Within HSE, the molecular O2 interstitial defect in amorphous InGaO (In/Ga = 1/5) (adjacent to a void, where the 0 charge state is a spin-triplet O2 molecule with one O coordinated to In at 2.55 Å and the other to no cation) (remark: a learned potential made the glass; not checked against measurements, and a related check on crystals missed; one site in one model) is found to have a transition level below conduction band (-1/-2) of 0.74 eV. Within optB88-vdW//rev-vdW-DF2, HCOOH* → HCO* + OH* on iridium(211) with a preadsorbed acac layer of 1.6 acac per nm² (1.82 nm² cell, acac: acetylacetonate) (remark: the same calculation in rev-vdW-DF2 missed its lab check on clean surfaces' barriers; the layer has a lower arrangement that the search missed; counts from the reactant's rearranged layer; the top may be too high, as its layer is in a higher form than the reactant's; the search may have missed a lower arrangement of the layer; the clean surface's cell may differ in width) is found to have an energy of the transition state less that on the clean surface, both relative to the gas of 0.27 eV. Aluminum substituting for germanium paired with nitrogen substituting for oxygen in quartz-type GeO2 (lowest-energy structure taken separately for each charge) was studied in r²SCAN (remark: the supercell may bias an open shell's anisotropy; not checked against measurements), where its lowest principal value of the elastic dipole (positive if it expands the crystal) (charge 0) equals 0.3 eV, its middle principal value of the elastic dipole (positive if it expands the crystal) (charge 0) equals 1.5 eV and its highest principal value of the elastic dipole (positive if it expands the crystal) (charge 0) equals 4.1 eV. An O atom (bonded to 3 Ga at 1.85 to 1.99 Å) in amorphous Ga-Zn oxide (Ga:Zn = 5:1) (defect-free, quenched sample 5) was studied in LAK on r2SCAN geometries (remark: such values missed their lab check; a learned potential made the glass), where its quadrupole coupling C_Q of ¹⁷O equals 5.97 MHz. Ti substituting for Al at the coincidence interface of Al-terminated θ-CuAl2(001) with Ti(0001) (replacing one Al atom 3.3 Å from the interface, one solute per 1.08 nm², 3:15 commensurate surface cells, twist angle 15°, in-plane strains of 0.1% and -3.6% in Ti) was studied in r²SCAN (remark: not checked against measurements; an idealized interface, with no sites tried inside the Ti; the partner has distorted; the host has moments that may be an artifact; the interface was relaxed in a higher electronic state), where its segregation energy from a substitutional site in bulk CuAl2 (negative if bound) equals -0.19 eV. Ge on Al's site next to Si on Al's site in alpha-Al2O3 in R-3c (charge +1, spin 1/2, about C1 symmetry, nucleus: O with 3 Al at 1.84 to 1.94 Å and 1 Ge at 2.14 Å, 2.14 Å from the atom with the most spin) was studied in HSE (remark: this charge is never the stable one), where its principal ¹⁷O hyperfine value (smallest in size) equals -57.6 MHz, its principal ¹⁷O hyperfine value (middle in size) equals -57.7 MHz, its principal ¹⁷O hyperfine value (largest in size) equals -95.9 MHz and its core-polarization part of the isotropic ¹⁷O hyperfine coupling equals 9.44 MHz. TiH2Br2 + H2 → TiH3Br + HBr (gas-phase protonolysis) was studied in ωB97X-D3(BJ), where its reaction entropy at 298 K and 1 bar equals 21.0 J/(mol K) and its zero-point contribution to the reaction enthalpy equals 1.2 kJ/mol. Within r²SCAN, Sr on Al's site in luzonite Ga3AlAs4 in P-43m (an ordered alloy) is found to have a Bader charge of the Sr atom (defect charge 0) of 1.40 e and a Bader charge of the Sr atom (defect charge -1) of 1.38 e. An F atom (bonded to Si of the surface; F-surface Si 1.60 Å; one of 2 alike) of reacted ClF3 (split into Cl (on Ge) and 3 × F (on Si)) on uncovered (100) face of Si0.5Ge0.5, reconstructed into asymmetric dimers with primitive (2×2) periodicity (coverage = 0.82/nm2) was studied in r2SCAN ΔSCF on r2SCAN+rVV10 geometries (remark: not checked against measurements; one random arrangement of the alloy; other products may be lower), where its core-level F 1s binding-energy shift (relative to F bonded to Cl in gaseous ClF3, a mean over 3 such atoms) equals -2.82 eV, its initial-state part of the F 1s shift (relative to F bonded to Cl in gaseous ClF3, a mean over 3 such atoms) equals -1.29 eV and its final-state (screening) part of the F 1s shift (relative to F bonded to Cl in gaseous ClF3, a mean over 3 such atoms) equals -1.53 eV. the aqueous cleavage of the Ti-N bond of Ti(OOH)(OH)2-NHTi(OH)3 (a cluster model of titanium nitride in peroxide) by HF2⁻ (3 further explicit waters, etchant at 1 mol/L, an alternative to the lowest path found, a path on which the metal first binds the new group) was studied in r2SCAN-D4/SMD//B3LYP-D4 (remark: this method missed its lab check; the metal has fewer neighbors than in many solids, so may react far more easily than its film; the metal may hold too few waters; ωB97M-V's barriers on metals are below measured ones; forms with a further bridge, which can be much lower, were left out), where its Gibbs energy barrier at 25 °C (largest rise from the reactants or any minimum reached first) equals 35.6 kJ/mol. Within LDA, tetragonal (P42/nmc) ZrO2 with La on 6.25% of the cation sites and Cl on 3.12% of the anion sites (stress-free, one quasi-random Zr30La2O62Cl2 cell) (remark: not checked against measurements; the tetragonal cell is distorted, and is tetragonal only on average) is found to have a calculated band gap (counting any defect levels) of 3.64 eV. Lanthanum substituting for hafnium paired with scandium substituting for hafnium in m-HfO2 (charge -1, spin 1/2, about C1 symmetry, nucleus: Sc with 7 O at 2.03 to 2.63 Å, part of the defect, 2.04 Å from the atom with the most spin) was studied in HSE (remark: this charge is never the stable one), where its net spin on the atom (in its Voronoi cell) equals -0.012 electrons, its net s spin on the atom (in its PAW sphere) equals -0.001 electrons, its net p spin on the atom (in its PAW sphere) equals -0.002 electrons and its net d spin on the atom (in its PAW sphere) equals -0.011 electrons. A neutral Sn atom on Al's site in clean (10-10)-oriented AlN surface (lateral cell area of 1.23 nm²) was studied in r2SCAN+rVV10 (remark: the reference's carrier lies at the surface, so it depends on that one's depth), where its mean length of the Sn atom's bonds to the host (in the top atomic layer) equals 2.10 Å, its mean length of the Sn atom's bonds to the host (in the second atomic layer) equals 2.05 Å, its mean length of the Sn atom's bonds to the host (in the third atomic layer) equals 2.05 Å, its mean length of the Sn atom's bonds to the host (in the fourth atomic layer) equals 2.03 Å and its mean length of the Sn atom's bonds to the host (in the sixth atomic layer) equals 2.03 Å. Within HSE, silver substituting for gallium in ordered Ga0.75Al0.25P in P-43m (ordered alloy) is found to have an emission width at 300 K (electron capture at charge -1) of 0.24 eV. The reaction O-W(NtBu)2(NMe2)* + H2 → O-WH(NtBu)2* + HNMe2 (co-reactant's ligand exchange; following O-H* + W(NtBu)2(NMe2)2 → O-W(NtBu)2(NMe2)* + HNMe2; the grafted W is bonded to one O of the surface) on (101) surface of α-cristobalite SiO2 with 4.9 Q³ silanols per nm² (lateral cell size 1.63 nm²) was studied in transition-state theory on HSE06-D3(BJ)//r2SCAN+rVV10 (remark: r2SCAN+rVV10 missed its lab check on barriers), where its log10 of the rate of crossing the barrier in s⁻¹ (from the gas at 1 Torr, per free site, 100 °C) equals -14.5, its log10 of the rate of crossing the barrier in s⁻¹ (from the gas at 1 Torr, per free site, 200 °C) equals -10.7, its log10 of the rate of crossing the barrier in s⁻¹ (from the gas at 1 Torr, per free site, 300 °C) equals -8.2 and its log10 of the rate of crossing the barrier in s⁻¹ (from the gas at 1 Torr, per free site, 400 °C) equals -6.5. Within LDA on r2SCAN+rVV10 geometries, a free-standing (001) film of 6 cation layers cut from antipolar orthorhombic (Pbca) HfO2 (indexed on a 10.0 × 5.2 × 5.0 Å cell, bare, doped with 2 La for Hf and 1 O vacancy per 52 Å² cell, dopants in the outermost cation layer) (remark: the same calculation in r2SCAN+rVV10 missed its lab check) is found to have a segregation energy from the film's middle (negative if favorable) of -1.201 eV per La.